Calculated properties

rutile GeO2 (space group P42/mnm), Rh on Ge's site, charge 0, spin 1/2, about D2h symmetry, nucleus: Ge with 6 O at 1.86 to 1.91 Å, 3.45 Å from the atom with the most spin, mean of 4 alike by PBEsol on HSE06 geometries => ⁷³Ge quadrupolar coupling constant 16.1 MHz, site spin magnetisation (Voronoi-cell integration) 0.000 electrons